Calculated properties

short-circuited Ru(0001)/Hf0.5Zr0.5O2(111)/Ru(0001) capacitor with a polar Pca2_1 film, 6 cation planes thick, ordered alloy, hcp Ru strained to fit the film, abrupt single-domain model, polarization counted from cubic fluorite, with 1/2 O added and 1/2 H added for each outermost cation at its top interface, polarized away from the top interface by PBEsol with a finer k-mesh on r²SCAN+rVV10 geometries (remark: not checked against measurements; includes any change in the interface's reconstruction) => energy change from the stoichiometric interface (relative to O2 and H2 at 0 K, uncorrected) -2.66 eV per OH added